First-principles data

zeta-Ta4C3 (space group R-3m) by r²SCAN => density 14.68 g/cm³, cohesive energy 8.52 eV/atom, states at Fermi level 0.20 per eV per atom
beta-NdIr2Si2 by r²SCAN => density 11.32 g/cm³, energy above competing phases 26 meV/atom, states at Fermi level 0.48 per eV per atom
trirutile Ta2VO6 by PBEsol => density 8.32 g/cm³, energy above competing phases 21 meV/atom
La2Mo2O9 (space group P1) by r²SCAN => density 5.49 g/cm³, energy above competing phases 18 meV/atom, cohesive energy 6.31 eV/atom
Ni2AsTe2 (space group P63/mmc) by r2SCAN+rVV10 => density 7.47 g/cm³, energy above competing phases 10 meV/atom, cohesive energy 3.84 eV/atom, states at Fermi level 0.58 per eV per atom
ZrTi2VC4 (space group Cmmm) by r²SCAN => density 5.64 g/cm³, energy above competing phases 74 meV/atom, cohesive energy 7.09 eV/atom, states at Fermi level 0.30 per eV per atom
CaSnSe2 (space group I41/amd) by r2SCAN+rVV10 => density 4.95 g/cm³, energy above competing phases 40 meV/atom, cohesive energy 4.14 eV/atom
ZnInPS (space group R3m) by r²SCAN => density 4.40 g/cm³, energy above competing phases 67 meV/atom, cohesive energy 3.17 eV/atom
Rh6Al19 (space group C2/m) by r²SCAN => density 4.79 g/cm³, energy above competing phases 16 meV/atom, cohesive energy 4.69 eV/atom, states at Fermi level 0.21 per eV per atom
Ag2Ga2Se3S (space group C2) by r²SCAN => density 5.42 g/cm³, energy above competing phases 2 meV/atom, cohesive energy 3.31 eV/atom
Y2AsP (space group R-3m) by r²SCAN => density 4.95 g/cm³, cohesive energy 5.46 eV/atom, states at Fermi level 0.077 per eV per atom
HT-TiPtGe (space group Pnma), no spin by r²SCAN => density 11.22 g/cm³, cohesive energy 5.59 eV/atom, states at Fermi level 0.124 per eV per atom
LaAl (space group Cmcm) by r²SCAN => density 5.19 g/cm³, energy above competing phases -20 meV/atom, cohesive energy 4.23 eV/atom, states at Fermi level 0.35 per eV per atom; vs expt.: density = 5.145 g/cm³ (X-ray density)
lithium zinc thiophosphate (LiZnPS4) (space group I-4) by r²SCAN => density 2.72 g/cm³, energy above competing phases 20 meV/atom, cohesive energy 3.37 eV/atom
melilite-type dicalcium magnesium disilicate by r2SCAN+rVV10 => density 3.00 g/cm³, energy above competing phases 24 meV/atom, cohesive energy 6.25 eV/atom; vs expt.: density = 2.944 g/cm³ (akermanite, X-ray)
InGaTe3 (space group Cc) by r2SCAN+rVV10 => density 5.62 g/cm³, energy above competing phases 3 meV/atom, cohesive energy 3.04 eV/atom